- Ca3Ag2Ga9 [Pmmn], (031) surface: r²SCAN E_vac − EF 3.44 eV
- Ta3Ga2N [P4132], (211) surface: r²SCAN E_vac − EF 3.83 eV
- Hf5ZrN3 [C2/m], (010) surface: r²SCAN E_vac − EF 3.57 eV
- A15 AuTa3, (210) surface: r2SCAN+rVV10 E_vac − EF 4.48 eV
- MAB phase manganese aluminum boride [Cmmm], (101) surface: r²SCAN E_vac − EF 4.75 eV
- orthorhombic PtY3Ge2 [Pnma], (101) surface: r²SCAN E_vac − EF 3.00 eV
- orthorhombic AlMgSi [Pnma], (112) surface: r²SCAN E_vac − EF 3.96 eV
- La5CuBi3 [P63/mcm], (10-10) surface: r2SCAN+rVV10 E_vac − EF 3.60 eV